Calculations on thermal TiF₄/SiHCl₃/H₂ ALD of TiSi₂ on C54-TiSi₂(131) with Si/Ti termination (a < b < c setting) (doses: 10 Pa for 2 s then 100 Pa for 10 s then 100 Pa for 10 s, with 5 s purges) with a mean-field microkinetic model on r2SCAN+rVV10//rev-vdW-DF2 (worse than guessing on published processes) (remark: this model missed its lab check; some by-products' volatility is assumed; no growth of TiSi2; that may be false, as this functional puts deposition too far uphill; the outcome rests on a by-product's vapour pressure, which is very unsure) yield a net Si growth per cycle (400 °C) of 0.00 atoms/nm² and a net Ti growth per cycle (400 °C) of 0.00 atoms/nm².
Calculations on thermal-mode ALD of Ti₅Si₃, step 1 TiI₄, step 2 SiH₂I₂, on the Ti₅Si₃(0001) growth surface with both Si and Ti in the terminating layer (doses: 10 Pa for 2 s then 100 Pa for 10 s, with 5 s purges) with a mean-field microkinetic model on RPBE//rev-vdW-DF2 (worse than guessing on published processes) (remark: this model missed its lab check; etching; that may be false, as this functional puts deposition too far uphill; the amount may depend on the film's assumed reach; etching may be this functional's error) yield a net Si growth per cycle (400 °C) of -5.6 atoms/nm² and a net Ti growth per cycle (400 °C) of -9.4 atoms/nm².
With a mean-field microkinetic model on rev-vdW-DF2 (worse than guessing on published processes), we obtain for thermal ALD of ZrSi2 on Si-terminated ZrSi2(021) (axes c < a < b) from Zr(CH3O)(MeCp)2(CH3), then SiH4 (doses: 10 Pa for 2 s then 100 Pa for 10 s, with 5 s purges) (remark: this model missed its lab check; the model has no sink for the precursor's carbon, so any that stays limits growth; no growth of ZrSi2, with solid SiC favoured; that may be false, as this functional puts deposition too far uphill) a net Si growth per cycle (400 °C) of 0.00 atoms/nm² and a net Zr growth per cycle (400 °C) of 0.00 atoms/nm².